- Ta_Ga-substituted α-Ga2O3 (R-3c) at an Ta fraction of 1.56% on the Ga site, 6.5×10²⁰ cm⁻³, neutral dopants repeated periodically, r2SCAN lattice constants of the undoped host, site symmetry 1, SOC neglected: r2SCAN meta-GGA (remark: not checked against measurements; another form is close in energy, and other methods may prefer it) band center of the lowest minority-spin Ta d-derived CB state above the valence-band maximum 5.30 eV, bottom of the lowest minority-spin Ta d level in the conduction band, above the valence band edge 5.20 eV, top of the lowest Ta d level for minority spin inside the conduction band, VBM-referenced 5.40 eV, electron filling of the lowest spin-minority Ta d-derived level in the conduction band 0.0 %, PDOS weight on Ta of the lowest minority-spin Ta-d conduction-band level 68 %